First-principles data

DFT-r2SCAN gives the (10-11) surface of hexagonal WSrN2 [P63/mmc] a surface energy of 1.2 J/m2.